| Crystal | Space group | Case | Functional | Remark | Result |
|---|---|---|---|---|---|
| Pd₂In₃ | P3̄m1 | averaged over orientations, single crystal with fully diffuse surfaces | RPBE + a Boltzmann size-effect model | not checked against measurements; its bulk resistivity comes from a calculation that missed its lab check | line resistivity at 295 K (5 nm CD, aspect ratio 1) 45.6 μΩ-cm; line resistivity at 295 K (10 nm CD, aspect ratio 1) 29.4 μΩ-cm; line resistivity at 295 K (20 nm CD, aspect ratio 1) 21.2 μΩ-cm; line resistivity at 295 K (50 nm CD, aspect ratio 1) 16.4 μΩ-cm |
| dipolar dissociation (DD) channel e⁻ + GeCl₂(OH) → Cl⁻ + [GeCl(OH)]⁺ + e⁻ (gas phase) | - | - | CCSD(T)//ωB97X-D3(BJ) | not checked against measurements | minimum energy thermochemically required for the reaction at 0 K 8.28 eV |
| ZnMe2 adsorbed on bare Si(100), with buckled dimers (p(2×2)) | - | coverage 0.85 per nm², reacted: split into ZnCH3 (on Si) and CH3 (on Si), 1 Zn-C bond opened | r2SCAN+rVV10 | - | Ec^nl contribution to E_ads -0.20 eV |
| monoclinic ZrO₂ | P2₁/c | Ru dopant on a Zr site, net spin 2 μB at charge +2 and 3 μB at charge +1 | HSE06 hybrid DFT | the spin is unsure; a lower electronic state was found; such energies were too low in their lab check | vertical emission energy for radiative electron capture at charge state +2 3.22 eV |
| amorphous InGaZnO4 of low density (4.75 g/cm³) | - | Ga atom (neighbours O at 1.79, 1.85 and 1.93 Å; nearest metal Zn at 2.92 Å; 1.85 Å from the defect) with the most spin in its sphere at an O vacancy (charge +1; the missing O was bonded to 1 In and 2 Ga; nearest metals Ga at 1.9 Å, In at 2.2 Å, Ga at 2.6 Å, Zn at 3.2 Å and Zn at 3.3 Å) | HSE06 on r2SCAN geometries | a learned potential made the glass; this form is never the stable one in HSE06 | s-orbital spin population in the atom's PAW sphere 0.060 electrons; p-orbital spin population in the atom's PAW sphere 0.073 electrons; l = 2 spin population in the atom's PAW augmentation sphere 0.015 electrons |
| α-quartz SiO₂ | P3₂21 | pair made of a C dopant on an O site and a Zr dopant on a Si site, charge +2, atom: O with 1 C at 1.27 Å and 1 Si at 1.73 Å, 1.3 Å from the defect | r2SCAN meta-GGA | - | ground-state Bader charge of O -1.29 e; Bader charge difference Δq of O (defective minus pristine crystal) 0.33 e |
| CH₃F on the silicon-terminated IrSi(011) surface, Miller index referred to axes b < a < c | - | - | detailed balance with unit sticking on optB88-vdW//rev-vdW-DF2 | the same calculation in rev-vdW-DF2 missed its lab check on binding energies | lg(k_des/s⁻¹) at T = 200 °C 11.4; lg(k_des/s⁻¹) at T = 300 °C 11.9; lg(k_des/s⁻¹) at T = 400 °C 12.2 |
| Σ7 (321)[-111] symmetric tilt grain boundary in diamond-cubic C | - | - | DFT (PBEsol) | not checked against measurements | work of separation, W_sep 7.24 J/m² |
| monoclinic HfO₂ | P2₁/c | S dopant on an O site, in its lowest form at each charge | DD-r2SCAN | not checked against measurements | relaxation volume of the defect with charge 0 2.8 Å³; slope of the defect formation energy versus biaxial strain in the (001) plane (tensile positive) for charge state 0 -290 meV/%; strain derivative of the defect formation energy under uniaxial tension along [100], charge state 0 -6 meV/% |
| the reaction SiF(CH3)3* → Si(CH3)3* + F* on Ru(0001) | - | - | harmonic transition-state theory on optB88-vdW//rev-vdW-DF2 | the same calculation in rev-vdW-DF2 missed its lab check on barriers; a lower path, on which other bonds change too, may exist; only an estimate, as no saddle converged | log10 of the forward rate constant in s⁻¹ at 200 °C -0.7; log10 of the forward rate constant in s⁻¹ at 300 °C 1.5; log10 of the forward rate constant in s⁻¹ at 400 °C 3.1; lg(k_rev/s⁻¹) at 300 °C, site-normalised, unit coverages 6.6; log₁₀ of the surface reaction probability per collision from the gas phase at 300 °C -9.4 |
| gaseous RuFCl | - | name: chlorofluororuthenium | binary-encounter-Bethe (BEB) theory on Hartree-Fock orbitals with an ωB97M-V threshold | not checked against measurements; Hartree-Fock's electronic state may differ from DFT's | ionization rate constant Kiz for Maxwellian electrons at Te = 2 eV 1.2e-16 m³/s; ionization rate constant Kiz for Maxwellian electrons at Te = 3 eV 1.2e-15 m³/s; ionization rate constant Kiz for Maxwellian electrons at Te = 5 eV 9e-15 m³/s; ionization rate constant Kiz for Maxwellian electrons at Te = 10 eV 5.2e-14 m³/s |
| wurtzite AlN | P6₃mc | pair made of a Ge dopant on an Al site and a vacant N site, in its lowest form at each charge | DD-r2SCAN | not checked against measurements | minimum principal component of the elastic dipole tensor for q = 0 (positive = expansive) -5.4 eV; middle principal value of the elastic dipole tensor Pij at q = 0 (positive = expands the crystal) -5.4 eV; largest principal value of the elastic dipole tensor in charge state 0 (positive for lattice expansion) 14.3 eV |
| gaseous GaMe2(OEt) | - | name: ethoxodimethylgallium | binary-encounter-Bethe (BEB) theory on Hartree-Fock orbitals with an ωB97M-V threshold | not checked against measurements | total ionisation cross section σ_ion for 10 eV electrons 0.0516 Å²; total ionisation cross section σ_ion for 12 eV electrons 0.417 Å²; total ionisation cross section σ_ion for 15 eV electrons 1.49 Å²; total ionisation cross section σ_ion for 20 eV electrons 4.92 Å²; total ionisation cross section σ_ion for 30 eV electrons 9.96 Å²; total ionisation cross section σ_ion for 50 eV electrons 14.4 Å² |
| In-Ga-Zn oxide (amorphous, 2:2:1 metal atomic ratio) | - | O atom (bonded to 2 In, 1 Ga and 1 Zn; 3.01 Å from the defect) at interstitial H (charge -1; as H on metal; nearest metals In at 1.9 Å, In at 2.0 Å, Ga at 2.8 Å, Ga at 3.0 Å and In at 3.3 Å) | r2SCAN meta-GGA | not checked against measurements; a learned potential made the glass; usually not the lowest form at this charge; without the cell's charged background, about 0.2 eV higher per unit of positive charge; with the core hole its sign may differ | initial-state oxygen 1s core-electron binding energy minus its mean value in the film without defects -0.31 eV; ΔEB(O 1s, initial state) with respect to the same site in the defect-free cell 0.07 eV |
| hydroxyl-covered (0001) face of alpha-Al₂O₃ bearing 15.3 bridged OH groups per square nanometre | - | C atom (in C3H8HfN; bonded to 2 H, N and C) of the adsorbed product of the step O-H* + (O)2Hf(NEtMe)2* → (O)3Hf(NEtMe)* + HNEtMe (earlier: Hf(NEtMe)4 binds at O-H and loses NEtMe as HNEtMe, then the grafted group loses NEtMe as HNEtMe to another O-H), coverage 0.73 per nm² | PBEsol ΔSCF on r2SCAN+rVV10 geometries | not checked against measurements; the product may have lower forms | C 1s binding energy shift relative to C bonded to 2 H, N and C in gas-phase Hf(NEtMe)4 -1.03 eV |
| 3C-SiC | - | Zr dopant on a C site, charge +2, Zr relaxed off the site, like an interstitial beside a vacancy, no free-carrier scattering, 1e20 defects/cm³ | PBEsol (partly with r2SCAN force constants) + T-matrix and Boltzmann transport | the same calculation in r2SCAN missed its lab check on dopants that give free carriers; the defect's scattering is probably a little low; from a small supercell, whose images affect the defect strongly | average inverse relaxation time for phonon-defect scattering at 2 THz 1.6 ns⁻¹; average inverse relaxation time for phonon-defect scattering at 3 THz 13 ns⁻¹; average inverse relaxation time for phonon-defect scattering at 4 THz 120 ns⁻¹; average inverse relaxation time for phonon-defect scattering at 6 THz 320 ns⁻¹; average inverse relaxation time for phonon-defect scattering at 8 THz 220 ns⁻¹; average inverse relaxation time for phonon-defect scattering at 12 THz 220 ns⁻¹ |
| a shorted capacitor of polar (Pca21) Hf0.5Zr0.5O2 (001) between Ru(0001) electrodes | - | 8 cation planes thick, ordered alloy, hcp Ru strained to fit the film, abrupt single-domain model, polarization counted from cubic fluorite | RPBE on r2SCAN+rVV10 geometries | the same calculation in r2SCAN+rVV10 missed its lab check; the electrode is strained by up to 5.9%; includes any change in the interface's bonding | change in the interfacial barrier EC − EF on ferroelectric switching (P away from minus toward the electrode) -0.20 eV |
| the gas-phase ion-pair formation e⁻ + TaMe5 → TaMe4⁺ + CH3⁻ + e⁻ | - | - | PBE0-D3(BJ)//ωB97X-D3(BJ) | not checked against measurements | minimum energy thermochemically required for the reaction at 0 K 7.98 eV |
| Ga:Hf₀.₅Zr₀.₅O₂ in the antipolar Pbca phase, 6.25 cation% Ga, with compensating V_O on 1.56% of O sites | - | clamped to the polar phase's (001) plane at -3% biaxial strain, in its own lowest orientation, one quasi-random Hf15Zr15Ga2O63 cell | r2SCAN+rVV10 | - | effective coordination number (ECN) of O 3.4; mean bond distance of O to its bonded neighbours 2.119 Å |
| In-Ga-Zn oxide (amorphous, 3:2:1 metal atomic ratio) | - | O atom (bonded to 1 In, 2 Ga and 1 Zn; 3.18 Å from the defect) at an O vacancy (charge 0; the missing O was bonded to 2 In and 2 Ga; nearest metals In at 1.9 Å, Ga at 2.2 Å, In at 2.3 Å, Ga at 2.4 Å and In at 2.9 Å) | r2SCAN meta-GGA | such values missed their lab check; a learned potential made the glass | NQCC C_Q for ¹⁷O 3.15 MHz; EFG asymmetry parameter η 0.33 |
| H₂S/Cu₂O(111), clean surface | - | coverage 0.81 per nm², intact | RPA@PBEsol//r2SCAN+rVV10 | distant slab atoms move, so it may depend on the cell's size; the surface is metastable, as it has a lower form | E_slab+ads − E_slab − E_ads,free -1.09 eV |
| gaseous C3H5 (SMILES [CH]1CC1) | - | - | ωB97M-V//ωB97X-D3(BJ) | not checked against measurements | IE_ad (rearranged cation structure) 6.79 eV |
| EI fragmentation Co(CO)₂(NO)(N₂) + e⁻ → [CO]⁺ + Co(CO)(NO)(N₂) + 2e⁻ (gas phase) | - | - | ωB97M-V//ωB97X-D3(BJ) | not checked against measurements; spin-contaminated | minimum energy thermochemically required for the reaction at 0 K 15.37 eV |
| Hf₄Al₃ | P6/mmm | r2SCAN structure | DFT (PBEsol) | - | resistivity–mean free path product for transport along a, constant-λ approximation 29.0 ×10⁻¹⁶ Ω m²; ρ₀λ product along c (constant mean free path approximation) 12.6 ×10⁻¹⁶ Ω m²; resistivity × mean free path (constant MFP, based on direction-averaged conductivity) 20.3 ×10⁻¹⁶ Ω m² |